Simulation summary

r2SCAN+rVV10 shifted to the HSE06 gap gives C34H22N2S6 (space group #2) a n at 589 nm of 1.61.
r2SCAN+rVV10 shifted to the HSE06 gap predicts that mixed-valence perovskite AuCsI3 has a n at 589 nm of 1.56.